Crystal  System  Method  Remark  ΔE$_{ads}$ before reaction (negative if bound) [eV]  Reaction energy from the separated reactants to the separated products [eV]  Reaction energy before product desorption, relative to the separated reactants [eV]  E$_{des}$ of the gaseous product [eV]
Si(100)-(2×1):H with one H on each dimer atom  etch step (*Si)2(*SiH)SiH + HF(g) → (*Si)2(*SiH)SiF + H2(g) (HF replacing H), 1.18 nm² cell  ωB97M-V//r²SCAN+rVV10 with a CCSD(T) cluster correction  not checked against measurements  -0.19  -0.91  -0.98  0.06